α-titanium, pressurized to 3 GPa / AM05 (remark: doubtful) / avg. Fermi velocity vF: 2.657 10⁵ m/s
CsCl-type MoTa, fixed WMo cell / AM05 (remark: doubtful) / avg. Fermi velocity vF: 8.933 10⁵ m/s
D022 VAl3 [I4/mmm] / PBEsol / avg. Fermi velocity vF: 2.203 10⁵ m/s
rock salt cadmium selenide / PBEsol+SOC / avg. Fermi velocity vF: 4.053 10⁵ m/s